formula; system; method; remark; result
Si(OCH3)4 + Al(CH3)3 → Si(CH3)(OCH3)3 + Al(CH3O)(CH3)2 (gas-phase ligand exchange); -; transition-state theory with Eckart tunneling on PBE0-D3(BJ)//ωB97X-D3(BJ); not checked against measurements; "log10(k∞/cm³ molecule⁻¹ s⁻¹) at 100 °C -20.5; log10(k∞/cm³ molecule⁻¹ s⁻¹) at 200 °C -19.6; log10(k∞/cm³ molecule⁻¹ s⁻¹) at 300 °C -18.9; log10(k∞/cm³ molecule⁻¹ s⁻¹) at 400 °C -18.4"
H-terminated Si(001)-(2×1); reaction H* + H* → H2(g) (recombinative desorption) at the two atoms of one dimer (Ge-H and Ge-H), periodic surface cell, 2.36 nm²; transition-state theory on HSE06-D3(BJ)//r2SCAN+rVV10; r2SCAN+rVV10 missed its lab check on barriers; "log₁₀ of the first-order rate constant for barrier crossing at 400 °C, in s⁻¹ -3.0; log₁₀ of the first-order rate constant for barrier crossing at 600 °C, in s⁻¹ 0.8; log₁₀ of the first-order rate constant for barrier crossing at 800 °C, in s⁻¹ 3.2; log₁₀ of the first-order rate constant for barrier crossing at 1000 °C, in s⁻¹ 4.9"
amorphous InGaZnO4; "In atom (with a share of the trapped electrons; neighbours O at 2.15, 2.23, 2.31, 2.31 and 2.34 Å; nearest metal In at 2.81 Å; 2.98 Å from the defect) at interstitial H (charge -1; as a hydroxyl; nearest metals Zn at 2.2 Å, Zn at 2.3 Å, Ga at 2.4 Å, In at 2.7 Å and In at 3.0 Å)"; r2SCAN meta-GGA; "a learned potential made the glass; it may ionize in a larger cell; metals trap two of the electrons, and in HSE06 such forms are almost never as stable as charge +1; includes a lasting rearrangement of the glass"; gain ΔNs in sphere-integrated s-state occupation, referenced to the same atom in the defect-free system 0.12
amorphous SiO2 with 4.1 OH per nm²; "band of the bend of CH bonded to two C and Hf (mixed with the C-C stretch of CH bonded to two C and Hf; the 4th highest in wavenumber of 6 such; 2 modes per cell) at the reacting site after the step O-H* + O-Hf(C5H5)(NMe2)2* → (O)2Hf(C5H5)(NMe2)* + HNMe2 (earlier: HfCp(NMe2)3 binds at O-H and loses NMe2 as HNMe2), 1.5 nm² cell"; r2SCAN+rVV10; "one small patch, and a learned potential made the glass; the product may have lower forms"; relative contribution of the named vibration to the band 54 %